Computed values

When Be on Ga's site next to Ge on Ga's site in beta-Ga2O3 (C2/m) (charge +1, spin 1/2, on the Ga site with 4 O at a mean 1.84 Å and the Ga site with 4 O at a mean 1.84 Å, about C1 symmetry, nucleus: Ga with 6 O at 1.91 to 2.12 Å, 2.12 Å from the atom with the most spin) is calculated with PBEsol on HSE06 geometries (remark: the isotropic part lacks core polarization), the isotropic ⁶⁹Ga hyperfine coupling a is -47.5 MHz and the axial ⁶⁹Ga hyperfine coupling b (A∥ = a + 2b) is -0.87 MHz. When the Mn_Ga-In_Ga complex in wurtzite GaN (P63mc) (charge +2, spin 1, about C1 symmetry, nucleus: Ga with 4 N at 1.92 to 2.05 Å, 3.19 Å from the atom with the most spin) is calculated with HSE06 hybrid DFT (remark: the isotropic part lacks core polarization), the isotropic ⁶⁹Ga hyperfine coupling a is 25.9 MHz and the axial ⁶⁹Ga hyperfine coupling b (A∥ = a + 2b) is 1.93 MHz.